First-principles data

Mg at the (114)[11̄0] Σ9 STGB of bcc Mo, sitting substitutionally on Mo positions, solute excess counted as 4.75 solute atoms per nm² / r2SCAN / shortest Mg–Mo interatomic distance: 2.76 Å / Bader-analysis charge state of the magnesium solute (negative = electrons gained): 1.58 e / grain boundary expansion relative to the clean boundary, measured along the boundary normal: 0.12 Å